distorted rutile MoO2, (10-1) surface plane; DFT (r2SCAN) (remark: on (10−1), nearest to Mo and O); r2SCAN H2(g) dissociative chemisorption barrier 0.2 eV; dissociation barrier of adsorbed H2 (r2SCAN) 0.49 eV; energy of the H2 dissociation transition state with the r2SCAN functional 0.20 eV; E_ads(dissociated H2, adjacent fragments, r2SCAN) -0.33 eV
CaMg2N2 in P-3m1, (0001) surface; DFT (r2SCAN) (remark: on (0001), next to Mg and N); r2SCAN H2(g) dissociative chemisorption barrier 0.3 eV; energy of the H2 dissociation transition state with the r2SCAN functional 0.30 eV; E_ads(dissociated H2, adjacent fragments, r2SCAN) -0.46 eV
orthorhombic La3GaO6 in No. 36, (110) surface plane; DFT (r2SCAN) (remark: on (110), next to La and O); r2SCAN H2(g) dissociative chemisorption barrier 0.24 eV; dissociation barrier of adsorbed H2 (r2SCAN) 0.36 eV; energy of the H2 dissociation transition state with the r2SCAN functional 0.24 eV; E_ads(dissociated H2, adjacent fragments, r2SCAN) -0.15 eV
La2NiHfO6 in P21/c, (010) surface; DFT (r2SCAN) (remark: on (010), next to Hf, La and O); r2SCAN H2(g) dissociative chemisorption barrier 0.15 eV